Simulation summary

When AgPt2Y in I4/mmm, no. 139 is calculated with GGA-PBEsol, the electron-phonon resistivity at 300 K is 9 μΩ·cm.